Calculated properties

HSE06 + SOC run on CdSbP (#5), electrons in the conduction band finished: peak τ-scaled power factor σS²/τ at 300 K = 4.5 ×10¹⁰ W/(m K² s), peak τ-scaled power factor σS²/τ at 600 K = 15 ×10¹⁰ W/(m K² s), peak τ-scaled power factor σS²/τ at 900 K = 30 ×10¹⁰ W/(m K² s)
r2SCAN + SOC run on sodium tellurite (#14), holes finished: peak τ-scaled power factor σS²/τ at 300 K = 6.9 ×10¹⁰ W/(m K² s), peak τ-scaled power factor σS²/τ at 600 K = 14 ×10¹⁰ W/(m K² s), peak τ-scaled power factor σS²/τ at 900 K = 19 ×10¹⁰ W/(m K² s)
r2SCAN + SOC run on PtRb₂C₂ (#164), electrons in the conduction band (remark: The undoped crystal's own electrons and holes change the coefficient by 10 μV/K or more up to 10¹⁹ per cm³ at 900 K, and the second set's often at heavier doping and lower temperature too. Those values hang on the gap, and on giving electrons and holes the same relaxation time. r2SCAN usually makes a gap too narrow. HSE06 gives these bands a gap of 1.49 eV) finished: peak τ-scaled power factor σS²/τ at 300 K = 13 ×10¹⁰ W/(m K² s), peak τ-scaled power factor σS²/τ at 600 K = 35 ×10¹⁰ W/(m K² s), peak τ-scaled power factor σS²/τ at 900 K = 55 ×10¹⁰ W/(m K² s)
r2SCAN + SOC run on IrPTe (#61), electrons in the conduction band (remark: The undoped crystal's own electrons and holes change the coefficient by 10 μV/K or more up to 10¹⁸ per cm³ at 900 K, and the second set's often at heavier doping and lower temperature too. Those values hang on the gap, and on giving electrons and holes the same relaxation time. r2SCAN usually makes a gap too narrow. HSE06 gives these bands a gap of 1.54 eV) finished: peak τ-scaled power factor σS²/τ at 300 K = 7.1 ×10¹⁰ W/(m K² s), peak τ-scaled power factor σS²/τ at 600 K = 20 ×10¹⁰ W/(m K² s), peak τ-scaled power factor σS²/τ at 900 K = 35 ×10¹⁰ W/(m K² s)
r2SCAN + SOC run on VSr₂N₃ (#64), electrons in the conduction band finished: peak τ-scaled power factor σS²/τ at 300 K = 6.6 ×10¹⁰ W/(m K² s), peak τ-scaled power factor σS²/τ at 600 K = 16 ×10¹⁰ W/(m K² s), peak τ-scaled power factor σS²/τ at 900 K = 23 ×10¹⁰ W/(m K² s)
HSE06 + SOC run on cesium bismuthide (#225), holes finished: peak τ-scaled power factor σS²/τ at 300 K = 10 ×10¹⁰ W/(m K² s), peak τ-scaled power factor σS²/τ at 600 K = 25 ×10¹⁰ W/(m K² s), peak τ-scaled power factor σS²/τ at 900 K = 32 ×10¹⁰ W/(m K² s)
r2SCAN + SOC run on lead fluoride (#225), electrons in the conduction band finished: peak τ-scaled power factor σS²/τ at 300 K = 17 ×10¹⁰ W/(m K² s), peak τ-scaled power factor σS²/τ at 600 K = 42 ×10¹⁰ W/(m K² s), peak τ-scaled power factor σS²/τ at 900 K = 69 ×10¹⁰ W/(m K² s)
HSE06 + SOC run on chalcopyrite-ordered Ga₂SbAs, holes finished: maximum power factor per unit relaxation time (PF/τ) for Seebeck magnitudes ≥ 100 μV/K at 300 K = 4.7 ×10¹⁰ W/(m K² s), maximum power factor per unit relaxation time (PF/τ) for Seebeck magnitudes ≥ 100 μV/K at 600 K = 17 ×10¹⁰ W/(m K² s), maximum power factor per unit relaxation time (PF/τ) for Seebeck magnitudes ≥ 100 μV/K at 900 K = 39 ×10¹⁰ W/(m K² s)